Simulation summary

tetragonal ScHf₄In₅ (P4/mmm), neutral point defect Hf_{Sc}, supercell of 40 atoms / vdW-DF-cx / density of states within about 0.4 eV of the Fermi energy 0.693 states/eV per atom